Compound & Space group & Case & Functional & Remark & Result \\
\hline
F/Si$_{0.5}$Ge$_{0.5}$(100)-(2×1) at a coverage of one F on each dimer atom & - & etch step (*Ge)(*Si)(*SiF)GeF + HF(g) → (*Si)(*SiF)GeF2 + *GeH (HF breaking the Ge-Ge back bond), at the Ge that starts bonded to F at 1.75, Si at 2.40, Si at 2.47 and Ge at 2.43 Å, whose 2.43 Å bond breaks, 1.22 nm² cell & transition-state theory on HSE06-D3(BJ)//r²SCAN+rVV10 with a ωB97M-V cluster correction & r2SCAN+rVV10 missed its lab check on barriers; one random arrangement of the alloy & log10 of the rate of crossing the barrier in s⁻¹ (from the gas at 1 Torr, per free site, 25 °C) -20.6; log10 of the rate of crossing the barrier in s⁻¹ (from the gas at 1 Torr, per free site, 250 °C) -10.5; log10 of the rate of crossing the barrier in s⁻¹ (from the gas at 1 Torr, per free site, 600 °C) -5.0; log10 of the rate constant of crossing the barrier in s⁻¹ (from the adsorbed state, 25 °C) -18.4; log10 of the rate constant of crossing the barrier in s⁻¹ (from the adsorbed state, 250 °C) -5.1; log10 of the rate constant of crossing the barrier in s⁻¹ (from the adsorbed state, 600 °C) 1.9 \\
amorphous InGaO_x (In/Ga = 1/1) & - & O atom (neighbours Ga at 1.88 Å (which has 4 O), Ga at 1.95 Å (5 O), In at 2.09 Å (5 O)), defect-free, quenched sample 5, 1 eV broadening, energy scale calibrated to ZnO's measured peak & r²SCAN with a full core hole & not checked against measurements; a learned potential made the glass & peak cross-section of the O K-edge absorption (1st of 3 peaks) 1.36 Mb; peak cross-section of the O K-edge absorption (2nd of 3 peaks) 0.58 Mb; peak cross-section of the O K-edge absorption (3rd of 3 peaks) 0.63 Mb \\
Al$_2$O$_3$/In$_{0.5}$Ga$_{0.5}$As(110) interface & - & As dangling bond (backed by two Ga and one In) with added F (charge -2; 0.7 Å into the amorphous Al2O3 from the interface; nearest its centre are As at 1.5 Å, F at 1.5 Å and Al at 1.5 Å) in a stack & PBEsol on HSE06 geometries & atoms' shifts narrowly missed their lab check; one small model of the interface; the alloy is an ordered stand-in; the passivant doesn't stay bonded at the defect; the defect has rebonded away from its first site & initial-state Al 2p binding-energy shift caused by the defect (one atom 3.8 Å from the defect's centre, the higher in value of 2 sorts there) -0.54 eV; initial-state O 1s binding-energy shift caused by the defect (one atom 3.9 Å from the defect's centre) -0.77 eV; initial-state In 3d binding-energy shift caused by the defect (one atom 4.0 Å from the defect's centre) -0.38 eV; initial-state O 1s binding-energy shift caused by the defect (one atom 4.1 Å from the defect's centre) -0.93 eV; initial-state Al 2p binding-energy shift caused by the defect (one atom 4.1 Å from the defect's centre) -0.51 eV; initial-state Al 2p binding-energy shift caused by the defect (one atom 4.2 Å from the defect's centre) -0.60 eV \\
reaction Ir(MeCp)(chd)* + O* → Ir(cyclo[CH2CHCHCHCHCH])(MeCp)* + OH* on Ir(211) precovered with 7.7 O per nm² & - & 1.82 nm² cell, chd: 1,3-cyclohexadiene & RPBE//rev-vdW-DF2 & the barrier may be far too high, as the path may not begin at the reactant's lowest pose; it binds differently on the clean surface; the clean surface's cell may differ in width & energy of the transition state less that on the clean surface, both relative to the gas 4.62 eV \\
Si2N2O & Cmc21 & Al on Si's site next to Al on Si's site, charge +1, spin 3/2, about C1 symmetry, nucleus: Al with 1 O at 1.68 Å and 3 N at 1.80 to 1.90 Å, part of the defect, 1.86 Å from the atom with the most spin & HSE06 hybrid DFT & - & net spin on the atom (in its Voronoi cell) 0.001 electrons; net s spin on the atom (in its PAW sphere) -0.005 electrons; net p spin on the atom (in its PAW sphere) -0.010 electrons; net d spin on the atom (in its PAW sphere) 0.005 electrons \\
octafluorocyclobutane adsorbed on fluorinated β-Ga2O3(010), with 2.9 terminal F and 8.7 bridging F per nm² & - & coverage 0.73 per nm², intact & r²SCAN+rVV10 & the surface is metastable, as it has a lower form & deformation energy of the surface 0.02 eV; deformation energy of the adsorbate 0.03 eV; interaction energy of the deformed adsorbate and surface -0.77 eV; nonlocal dispersion term of the adsorption energy -0.39 eV \\
amorphous InZnO_x (In/Zn = 2/1) & - & O atom (bonded to 3 In and 1 Zn at 2.05 to 2.17 Å), defect-free, quenched sample 3 & HSE06 on r²SCAN geometries & such values missed their lab check; a learned potential made the glass & quadrupole coupling C_Q of ¹⁷O 1.90 MHz \\
($\bar{1}$11) facet of monoclinic HfO$_2$ with an added HF loading of 3.1 per nm² on the formerly bare surface & - & recoil ejection of HfF from the surface, kick along the outward normal to the group HfF as a whole, which has 5 Hf-O bonds to the surface and whose Hf lies 2.23 Å below the highest atom, 1.31 nm² cell at 0 K, one trajectory after a recoil of 25.49 eV, the departing fragment being the kicked atoms with any ligands that hung on them, less any that have broken away & r²SCAN molecular dynamics & - & magnetic moment within the departing fragment's atomic spheres (at 10.3 fs) 0.00 μB; magnetic moment within the departing fragment's atomic spheres (at 22.3 fs) 0.00 μB; magnetic moment within the departing fragment's atomic spheres (at 32.8 fs) 0.00 μB; magnetic moment within the departing fragment's atomic spheres (at 46.3 fs) 0.00 μB; magnetic moment within the departing fragment's atomic spheres (at 61.3 fs) 0.00 μB; magnetic moment within the departing fragment's atomic spheres (at 77.8 fs) 0.00 μB \\
single C atom adsorbed on Pd(100) & - & - & DFT (PBEsol) & the same calculation in r2SCAN+rVV10 missed its lab check on barriers; the saddle lies beneath the surface & hopping diffusion barrier in the easiest direction 1.250 eV \\
orthorhombic ZrSi$_2$ (zirconium disilicide) & Cmcm & Sn in solid solution, rich limits set by the pure elements or spontaneous vacancies, ignoring other compounds & r2SCAN meta-GGA & not checked against measurements & equilibrium activation energy of diffusion as an interstitial, from its most stable site (Zr-rich) 6.09 eV; equilibrium activation energy of diffusion as an interstitial, from its most stable site (Si-rich) 5.30 eV \\
tetragonal intermetallic Al$_3$Hf & I4/mmm & freestanding 0.47 nm thick membrane with (112) surface orientation, made, D022 structure, 2 atomic layers, 300 K, current along [11-1] & RPBE on rescaled r²SCAN geometries & not checked against measurements & ballistic conductance per width (Fermi level shifted by -0.2 eV) 2.88 G₀/nm; ballistic conductance per width (Fermi level shifted by -0.1 eV) 2.41 G₀/nm; ballistic conductance per width (Fermi level shifted by +0.1 eV) 2.47 G₀/nm; ballistic conductance per width (Fermi level shifted by +0.2 eV) 2.65 G₀/nm \\
clean W(110) & - & band of the W-C stretch of CH bonded to two C and W (mixed with the symmetric W-C stretch of CH bonded to two C and two W; C-C stretch of CH bonded to two C and W; the lower in wavenumber of 2 such; one mode per cell) at the reacting site after the step RuCp2 → Ru(C5H5)* + C5H5*, 1.1 nm² cell & rev-vdW-DF2 & such values missed their lab check in r2SCAN+rVV10; the product may have lower forms & harmonic wavenumber 340 cm-1 \\
2H-aluminum nitride & - & C-Ca pair (C$_{N}$–Ca$_{Al}$), in its lowest form at each charge & r2SCAN meta-GGA & not checked against measurements & lowest principal value of the elastic dipole (positive if it expands the crystal) (charge 0) 17.1 eV; middle principal value of the elastic dipole (positive if it expands the crystal) (charge 0) 17.9 eV; highest principal value of the elastic dipole (positive if it expands the crystal) (charge 0) 22.7 eV \\
bare monoclinic ZrO2(-111) & - & surface Zr atom (bonded to 6 O, and to O of the adsorbate; 1.3 Å below the adsorbate-free surface's top heavy atom) beside intact adsorbed H2O2, coverage 0.75 per nm² & r²SCAN ΔSCF on r²SCAN+rVV10 geometries & its lab check passed, but had no case like this; at best metastable, as a reacted form is lower; less sure for a transition metal in a compound & core-level Zr 3d5/2 binding-energy shift (relative to the substrate's own line) 0.00 eV; initial-state part of the Zr 3d5/2 shift (relative to the substrate's own line) -0.08 eV; final-state (screening) part of the Zr 3d5/2 shift (relative to the substrate's own line) 0.08 eV \\
zinc blende silicon carbide & - & substitutional Mo impurity at the Si site, 3C polytype, charge +1, spin 1/2, about D2d symmetry, nucleus: C with 4 Si at 1.87 to 1.89 Å, 4.77 Å from the atom with the most spin, mean of 8 alike & HSE06 hybrid DFT & - & principal ¹³C hyperfine value (smallest in size) 2.30 MHz; principal ¹³C hyperfine value (middle in size) 2.34 MHz; principal ¹³C hyperfine value (largest in size) 3.45 MHz; core-polarization part of the isotropic ¹³C hyperfine coupling -0.17 MHz \\
single N adatom supported on a MoTe$_2$ monolayer sheet & - & - & rev-vdW-DF2 & the same calculation in r2SCAN+rVV10 missed its lab check on barriers; the adatom is metastable, as it's lower once it enters or rearranges the surface; it may sink or react before it hops; the saddle lies beneath the surface & hopping diffusion barrier in the easiest direction 1.300 eV \\
Al$_{0.25}$Ga$_{0.75}$As grown pseudomorphically on GaAs(001) & - & As atom (bonded to 3 Ga at 2.43 to 2.44 Å and 1 Al at 2.44 Å; 2.8 Å from the defect's centre; 5.0 Å into the Al0.25Ga0.75As from the interface) at interstitial H (charge -1; 4.8 Å into the Al0.25Ga0.75As from the interface) in a stack & HSE06 hybrid DFT & one small model of the interface; the alloy is an ordered stand-in & intrinsic-atomic-orbital (IAO) charge of As (ground state) -0.15 e \\
zircon (ZrSiO$_4$) & - & vacancy-vacancy pair (V$_{O}$–V$_{O}$), charge -3, spin 1/2, about C1 symmetry, nucleus: O with 1 Si at 1.70 Å and 2 Zr at 2.10 to 2.20 Å, 3.8 Å from the atom with the most spin & PBEsol on HSE06 geometries & - & isotropic ¹⁷O hyperfine coupling a -15.5 MHz; axial ¹⁷O hyperfine coupling b (A∥ = a + 2b) -1.80 MHz; net spin on the atom (in its Voronoi cell) 0.014 electrons \\
the first transition state in the aqueous cleavage of the Si-O bond of Si(OH)3-OTi(OH)3 (a cluster model of a silicate of Ti) by HF2⁻ & - & 3 further explicit waters, etchant at 1 mol/L, associative path; at this point: Si-F forms & B3LYP-D4/C-PCM & - & Si-O distance (bond to the leaving group) 1.649 Å; magnitude of the imaginary frequency 182 cm-1; Si-F distance (forming bond) 2.166 Å; angle between the forming bond and the bond to the leaving group 84 degrees \\
amorphous GaZnO_x (Ga/Zn = 1/5) & - & O atom (bonded to 2 Ga and 2 Zn; 2.94 Å from the defect) at interstitial H (charge +1; as a hydroxyl; nearest metals Zn at 2.5 Å, Zn at 2.5 Å, Ga at 2.7 Å, Zn at 2.9 Å and Zn at 3.3 Å) & r2SCAN meta-GGA & such values missed their lab check; a learned potential made the glass; the sign means little, as η is near 1 & quadrupole coupling C_Q of ¹⁷O 2.71 MHz; field-gradient asymmetry η 0.93 \\
amorphous indium gallium zinc oxide with an atomic ratio of In:Ga:Zn = 5:1:3 & - & O atom (bonded to 2 In and 2 Zn; 3.97 Å from the defect) at an O vacancy (charge +2; the missing O was bonded to 3 In and 1 Zn; nearest metals Zn at 2.1 Å, In at 2.5 Å, In at 2.6 Å, In at 2.8 Å and Zn at 3.1 Å) & HSE06 on r²SCAN geometries & such values missed their lab check; a learned potential made the glass; includes a lasting rearrangement of the glass & quadrupole coupling C_Q of ¹⁷O -1.50 MHz \\
single Hf_Si defect in the first atomic layer of Ni/Si-terminated NiSi(010) & - & axes b < a < c & rev-vdW-DF2 & this method missed its lab check on pure metals & substitution energy (Hf taken from solid Hf, Si returned to solid Si) -0.11 eV; segregation energy (from the like site 5.0 Å deep, negative if this site is favored) -0.90 eV \\
ordered Hf$_{0.5}$Zr$_{0.5}$O$_2$ & Pc & La-vacancy pair (La$_{Zr}$–V$_{O}$), on the O site with 1 Hf + 2 Zr neighbours at a mean 2.11 Å, net spin 0 μB at charge -1 and 1 μB at charge -2 & r2SCAN meta-GGA & one charge is never the lowest (negative U); the host also self-traps holes; such energies were too low in their lab check & vertical emission energy if radiative (hole capture at charge -2) 3.61 eV \\
hexagonal TaSi$_2$ (tantalum disilicide) & P6$_2$22 & diffusion of interstitial S, at rest S takes a site of Si and pushes that atom out, in the slowest direction, within the (001) plane & RPBE + harmonic transition-state theory on rescaled r²SCAN geometries and vibrations & not checked against measurements; one saddle of the network is mostly a move of host atoms, with an assumed prefactor; most of the impurity would be trapped at vacancies, so a measured diffusivity would be lower; reaching this path from the most stable site may cost more & log10 of the diffusivity in m²/s (100 °C) -15.5; log10 of the diffusivity in m²/s (400 °C) -11.9; log10 of the diffusivity in m²/s (800 °C) -10.2; activation energy of diffusion (Arrhenius slope at 400 °C) 0.60 eV; log10 of the diffusion prefactor D0 in m²/s (400 °C) -7.4 \\
CH$_3$CH$_2$O/Ru(0001) precovered with p-cymene at a density of 0.6 nm⁻² & - & 1.59 nm² cell, cymene: p-cymene & r²SCAN+rVV10//rev-vdW-DF2 & the same calculation in rev-vdW-DF2 missed its lab check on clean surfaces; the clean surface's cell may differ in width & change in adsorption energy from the clean surface (positive if weaker) 0.09 eV \\
Ge(100)-(2×1), with one SH and one H on each dimer, and every SH on the same side of the row & - & etch step (*Ge)2(*GeH)Ge(SH) + H2O(g) → (*Ge)2Ge(OH)(SH) + *GeH2 (H2O breaking the Ge-Ge dimer bond), at a site where one Ge atom starts bonded to S at 2.26, Ge at 2.45, Ge at 2.46, Ge at 2.50 Å, 1.28 nm² cell & transition-state theory on HSE06-D3(BJ)//r²SCAN+rVV10 & r2SCAN+rVV10 missed its lab check on barriers & log10 of the rate of crossing the barrier in s⁻¹ (from the gas at 1 Torr, per free site, 25 °C) -14.6; log10 of the rate of crossing the barrier in s⁻¹ (from the gas at 1 Torr, per free site, 250 °C) -7.5; log10 of the rate of crossing the barrier in s⁻¹ (from the gas at 1 Torr, per free site, 600 °C) -3.7; log10 of the rate constant of crossing the barrier in s⁻¹ (from the adsorbed state, 25 °C) -10.1; log10 of the rate constant of crossing the barrier in s⁻¹ (from the adsorbed state, 250 °C) -0.7; log10 of the rate constant of crossing the barrier in s⁻¹ (from the adsorbed state, 600 °C) 4.2 \\
β-Si$_3$N$_4$(0001) with surface group densities of 6.0 nm⁻² for OH and 6.0 nm⁻² for NH & - & etch step (*N)2Si(OH)2 + H2O(g) → (*N)Si(OH)3 + *NH (H2O breaking the Si-N back bond; once the site has reacted with 1 H2O; the site also has a dative bond to *NH2), 1.50 nm² cell & rev-vdW-DF2//r²SCAN+rVV10 & not checked against measurements; other bonds change too; the surface is metastable, as it has a lower form & reaction energy (from the separated reactants to the product, at the best site found) -1.73 eV \\
bare GaN(10-10) & - & ordered monolayer of the phosphonic acid C6H2F5O3P (R-PO(OH)2 → RPO3H* + H*, R = pentafluorophenyl, H* on a surface anion), 3.04 molecules per nm², 1 per cell & r²SCAN+rVV10 on rev-vdW-DF2 geometries & not checked against measurements; protons moved, so the layer isn't quite the equation's product & reaction energy per molecule (from the uncoated surface and the gas, negative if favourable) -6.03 eV \\
ligand-exchange intermediate for B(CH$_2$CH$_3$)$_2$(CH$_3$)(g) + Zn(C$_2$H$_5$)$_2$(g) → B(CH$_2$CH$_3$)$_3$(g) + Zn(C$_2$H$_5$)(CH$_3$)(g) & - & singlet, with both the old and the new bonds & ωB97X-D3(BJ) & - & C-Zn Mayer bond order (additional bond between the two reactants) 0.19; total Hirshfeld charge on the first reactant's atoms -0.24 e \\
cubic Cu (copper) & Fm$\bar{3}$m & interstitial N paired with V substituting for Cu, 108-site supercell, 3.04 Å apart, sharing 3 host neighbours, N beside 6 Cu & PBEsol on rescaled r²SCAN geometries & not checked against measurements; may not be converged with the k-mesh & binding energy (positive if they attract) -0.042 eV \\
CuCl adsorbed on Al/Cu-terminated η2-CuAl(001) (axes b < c < a) & - & - & detailed balance with unit sticking on RPBE//rev-vdW-DF2 & the same calculation in rev-vdW-DF2 missed its lab check on binding energies & log10 of the desorption rate constant in s⁻¹ (200 °C) -13.5; log10 of the desorption rate constant in s⁻¹ (300 °C) -8.4; log10 of the desorption rate constant in s⁻¹ (400 °C) -4.8 \\
Si$_3$H$_8$(ads) → SiH$_3$SiH$_2$SiH$_2$(ads) + H(ads) on NbSi$_2$(10$\bar{1}$2) (Si termination, I precoverage 5.2 nm⁻²) & - & 1.53 nm² cell & harmonic transition-state theory on rev-vdW-DF2 & this method missed its lab check on clean surfaces' barriers; an adsorbed state may be short-lived; the surface itself rearranges; the layer rearranges into a higher form than its reference, and a lower one may exist; no saddle, as the path falls straight to the products & log10 of the forward rate constant in s⁻¹ (200 °C) 10.7; log10 of the forward rate constant in s⁻¹ (300 °C) 10.8; log10 of the forward rate constant in s⁻¹ (400 °C) 10.8 \\